crystal  space group  system  theory  remark  result
HfSiC2  P63mc  -  PET-MAD-S 1.6 (machine-learned potential)  -  lowest zone-center optical phonon frequency (negative if imaginary) 52.08 cm-1
AlIr  Pm-3m  using the CoAl cell parameters  DFT-PBE  -  electronic density of states near the Fermi level (within about 0.2 eV) 0.155 states/eV per atom; Fermi velocity averaged over the Fermi surface 4.493 10⁵ m/s; G_Hill 196.9 GPa; Hill-averaged Young's modulus 518.3 GPa; elastic tensor component C11 658.5 GPa; elastic tensor component C12 376.4 GPa
Al3PAsSb  P3m1  -  DFT-PBEsol  -  hole effective mass m_h* harmonically averaged over directions 0.244 m_0
Tl8SeS4Te3  Cmm2  -  PET-OMat-S (machine-learned potential)  -  ΔE_f -0.2 eV per atom
Sn2TeS  P4/mmm  -  DFT-PBE  -  mean atomic volume 29 Å^3/atom
NiMgCs2F6  P4/mmm  -  DFT (r2SCAN)  -  magnetization M 0.0 Bohr magnetons per atom
CaTa2O6  P42/mnm  +2.4% biaxial strain in the (100) plane, other dimensions held  CHGNet 0.3.0 (machine-learned potential)  -  E_strained − E_unstrained 16.77 meV per atom; average in-plane stress (tensile positive) 8.646 GPa
SiGe5P8  Pm  at 3 GPa  hybrid DFT (HSE06)  -  calculated VBM–CBM gap 0.4 eV
GeHf2N4  Pm  -  SevenNet-0 (machine-learned potential)  without LO-TO splitting  ω_max(Γ) 823 cm-1
PdRb2F6  Fm-3m  -  SevenNet-0+D3(BJ) (machine-learned potential)  -  ΔE_f -2.1 eV per atom
In2PO5  P-1  -1.5% (001) biaxial strain, out-of-plane dimension fixed  DFT-PBE  -  electron effective mass m* 0.62 m_0
GaMgInO4  R3m  at 7.5 GPa  SevenNet-l3i5 (machine-learned potential)  -  mean atomic volume 12 Å^3/atom